Calculated properties

unsupported 8-cation-layer (101) slab cleaved from ferroelectric o-HfO₂ (Pca21), P along c, 2 F⁻ adsorbed on the P+ surface and 2 F substituting for O on the P− surface per 36 Å² | LDA on r2SCAN+rVV10 geometries (remark: not checked against measurements; it may have no barrier to the lower form; only metastable) | difference in vacuum energy level, positively poled face minus negatively poled face: 0.36 eV